Calculated properties

LiCuO in I4/mmm, +3.38% shear strain between [110] and [001]
functional: GLLB-SC
hole mass (harmonic mean over directions): 2.946 m_e

TiSiC2 in P3m1
functional: DFT-PBEsol
remark: doubtful
hole mass (harmonic mean over directions): 0.700 m_e

GeSi2O6 in C2
functional: DFT (LDA)
remark: doubtful
hole mass (harmonic mean over directions): 3.304 m_e

ZnAl2ZrN4 in Pm, at 3 GPa
functional: GLLB-SC
remark: doubtful
hole mass (harmonic mean over directions): 6.334 m_e

ordered W0.75Mo0.25O3 in I4mm, +1.6% uniaxial strain along [001], other dimensions held
functional: DFT-r2SCAN
remark: doubtful
hole mass (harmonic mean over directions): 1.605 m_e

CaZrO2Se in Amm2
functional: DFT-PBE
remark: doubtful
hole mass (harmonic mean over directions): 1.739 m_e

ordered Ge0.125Si0.875 in R3m, -1.5% biaxial strain in the (0001) plane
functional: DFT (LDA)
remark: doubtful: the gap is so narrow that the bands may be inverted
hole mass (harmonic mean over directions): 0.206 m_e

ordered Ge0.5Si0.5O2 in P21
functional: DFT-PBEsol
remark: doubtful
hole mass (harmonic mean over directions): 2.748 m_e

rutile ZnF2 in P42/mnm, -1.5% uniaxial strain along [001]
functional: DFT-PBE
remark: doubtful
hole mass (harmonic mean over directions): 1.690 m_e

ordered In0.5Al0.5Sb in P3m1
functional: MS2
hole mass (harmonic mean over directions): 0.147 m_e

Sr2HfTiO6 in Amm2, -0.8% biaxial strain in the (010) plane
functional: DFT-PBE
hole mass (harmonic mean over directions): 1.248 m_e

BaAlBO3F2 in P-62c, +0.75% uniaxial strain along [0001]
functional: DFT-PBEsol
remark: doubtful
hole mass (harmonic mean over directions): 4.250 m_e

LaBiAl2O6 in P4/mmm, on the lattice of LaYAl2O6
functional: DFT-PBEsol
remark: doubtful
hole mass (harmonic mean over directions): 1.168 m_e

GaBAsSb in R3m
functional: DFT-PBE
hole mass (harmonic mean over directions): 0.130 m_e

RbKTe3 in Cmc21
functional: DFT-r2SCAN
hole mass (harmonic mean over directions): 0.913 m_e

MgP2O6 in P42/mnm
functional: DFT-PBE
hole mass (harmonic mean over directions): 1.782 m_e

Ca2H3AsO6 in P-62m
functional: PBEsol+D3(BJ)-ATM
remark: doubtful
hole mass (harmonic mean over directions): 1.024 m_e

Zn3SSe2 in P3m1, +1% uniaxial strain along [1-100], other dimensions held
functional: DFT (LDA)
hole mass (harmonic mean over directions): 0.244 m_e
energy relative to the unstrained cell: 0.827 meV/atom
uniaxial stress, positive in tension: 1.262 GPa

ordered Al0.5Ga0.5As in P3m1
functional: DFT-PBEsol
hole mass (harmonic mean over directions): 0.158 m_e

InGaO3 in R3c, +3% biaxial strain in the (11-20) plane, other dimensions held
functional: GLLB-SC
remark: doubtful
hole mass (harmonic mean over directions): 1.752 m_e

ordered AgCl0.25I0.75 in P3m1, -1% uniaxial strain along [11-20]
functional: DFT (LDA)
hole mass (harmonic mean over directions): 0.538 m_e
energy relative to the unstrained cell: 0.188 meV/atom
uniaxial stress, positive in tension: -0.213 GPa

ordered Sn0.5Si0.5O2 in P21
functional: DFT-PBE
remark: doubtful
hole mass (harmonic mean over directions): 5.001 m_e

Ba2CaTi3O9 in P-3m1
functional: DFT-r2SCAN
remark: doubtful
hole mass (harmonic mean over directions): 1.184 m_e

LuZn3PAs2 in P-6m2
functional: DFT (LDA)
remark: doubtful
hole mass (harmonic mean over directions): 0.133 m_e